{"formula": "Ge dangling bond (backed by three Ge) with added H near the interface of nitrided GeO2 on Ge(001)", "case": "in the germanium, 0.9 Å away from interface 1", "xc": "r2SCAN meta-GGA", "remark": "one site in one model; a lower structure may be missing; not checked against measurements", "binding energy ΔE_b at E_F − E_V(Ge) = 0 (reference: H interstitial 7.2 Å into the Ge, positive for a bound state) [eV]": 1.87, "binding energy with respect to the hydrogen interstitial 7.2 Å deep in the germanium (positive when bound) for a Fermi level in the middle of the germanium band gap [eV]": 1.87, "energy cost of moving the bound H to an interstitial site 7.2 Å into the Ge when the Fermi level lies at the Ge conduction band minimum (CBM) [eV]": 1.69}